Calculated properties

HSE06 ΔSCF on r2SCAN+rVV10 geometries gives a surface Al atom (bonded to 5 O; 0.6 Å below the adsorbate-free surface's top heavy atom) beside reacted ZnEt2 (split into C2H5Zn (on O) and C2H5 (on Al)) on pristine (0001) facet of α-phase Al2O3 (coverage 0.73 per nm²) (remark: its lab check passed, but had no case like this; other products may be lower) a XPS chemical shift of Al 2p3/2 from the substrate component of -0.08 eV.
r2SCAN+rVV10 gives the (2×2) phase of oxygen on Ru(0001) (0.25 monolayer, threefold hcp sites) after fluorine adsorption to a coverage of 7.9 atoms nm⁻² (1.01 nm² cell) a mean net atomic charge (Bader) before modification, surface Ru that gains 1 added F neighbours of 0.18 e, a post-modification mean Bader charge of surface Ru bound to 1 added F of 0.47 e, an average length of intact back bonds to O and Ru before modification, for surface Ru that bonds to 1 added F of 2.615 angstrom and a mean bond length of the unbroken Ru–O and Ru–Ru backbonds after surface modification (surface Ru bound to 1 of the added F atoms) of 2.606 angstrom.
r2SCAN+rVV10 predicts that a 4-atom Ta cluster on CH3-terminated Si(111), with one CH3 per top-layer Si atom (lowest form found, unreacted with the surface) (remark: this method missed its lab check; may include a change of the surface itself; rests on an intact structure that is metastable against reacting with the surface) has an E_b/n relative to isolated adatoms (positive = attractive) of 3.96 eV and an energy cost of splitting off one atom as an isolated adatom of 5.56 eV.
LAK predicts that O on N's site in a stack of amorphous HfO2 and amorphous SiO2 between TiN(001) electrodes with 1.7 more O per nm² (4.2 Å inside the electrode from interface 1 (with the amorphous HfO2), at a site bonded to 6 Ti, 8.6×10¹³ per cm²) (remark: one site in one model; only its sign was checked against measurements) has a change in n-type Schottky barrier height, ΔSBH_n (positive with rising EWF) of 0.00 eV.
RPBE on r2SCAN+rVV10 geometries predicts that one Rh atom on a free-standing 1H-MoTe2 sheet with an isolated Mo vacancy (remark: the same calculation in r2SCAN+rVV10 missed its lab check) has an E_b at the lowest-energy site, relative to the free atom (positive = bound) of 7.45 eV, a relative energy of the permeation transition state (reference: isolated atom) of -3.58 eV, an energy relative to an adatom on the pristine sheet at its deepest site of -4.94 eV and a ΔE_TS for passing through the sheet (ref. adatom on pristine sheet) of -1.07 eV.
optB88-vdW//rev-vdW-DF2 gives the reaction RhF6* + AlH3* → RhF5* + AlH3F* on Al/Rh-terminated RhAl(110) (remark: this method puts whole depositions too far uphill) a ΔE_rxn (species adsorbed separately) of -4.48 eV.
HSE06-D3(BJ)//r2SCAN+rVV10 gives the reaction O-H* + HfCl4 → O-HfCl3* + HCl (first ligand exchange) on hydroxyl-terminated β-Ga2O3(010), 5.8 terminal OH and 5.8 bridging OH per nm² (1.37 nm² cell) (remark: r2SCAN+rVV10 missed its lab check on barriers; a higher saddle may lie on the way) an activation energy with respect to the adsorbed reactant of 1.69 eV, a TS energy vs. separated reactants of -1.00 eV, an E_b,rev referenced to the adsorbed products of 0.01 eV and an overall energy barrier including desorption (largest rise from any state to a later one) of 1.81 eV.
r2SCAN gives one impact of a neutral 5 eV F atom on bare monoclinic HfO2(-111) (incident along the normal, aimed at a point 0.1 Å from the highest Hf atom, on a line that passes 1.69 Å from O at the top and 0.10 Å from Hf 0.9 Å below the top, slab at 0 K, at the moment of the greatest force on the projectile) (remark: not checked against measurements; one trajectory, not a mean) a potential energy relative to the slab at rest and the projectile at infinity of 4.04 eV.
r2SCAN predicts that Ru impurity in TiC (Fm-3m) (rich limits set by the pure elements or spontaneous vacancies, ignoring other compounds) (remark: this method missed its lab check) has an equilibrium activation energy for diffusion by the C vacancy mechanism, relative to its most stable site (Ti-rich limit) of 5.10 eV and an activation energy for C-vacancy-mediated diffusion at equilibrium under C-rich conditions, referenced to the most stable site of 7.50 eV.
RPBE//rev-vdW-DF2 gives *CHC → *C2 + *H on Al3Ta(110) (Al-terminated) a transition-state energy relative to the adsorbed reactant of 1.05 eV.
PBEsol gives polar orthorhombic HfO2 whose cation sites are 6.25% Al and 3.12% Ce, with 1.56% of the O sites vacant to compensate (stress-free, one quasi-random Hf29Al2CeO63 cell, uniform polarization reversal with oxygen crossing the cation planes, through Pbcm) (remark: not checked against measurements; includes an atom's hop to another site) a ferroelectric switching barrier of 162.9 meV per formula unit, an end-point energy difference of the switching path (final minus initial) at fixed dopant arrangement of 14.5 meV per formula unit and a half the switched polarization along c of 75.6 μC/cm².
r2SCAN on r2SCAN+rVV10 geometries gives a surface O atom (bonded to H and Ga, and to In of the adsorbate; 0.4 Å below the adsorbate-free surface's top heavy atom) beside intact adsorbed InCp on a-InGaZnO4 functionalized with OH at 6.9 groups/nm² (coverage 0.86 per nm²) (remark: one small patch, and a learned potential made the glass; the surface is metastable, as it has a lower form; partly dissociated, with a bond stretched by over 18%) a ground-state Bader charge of O of -1.31 e and a Bader atomic charge q(O) in the core-hole final state, hole charge counted of -0.83 e.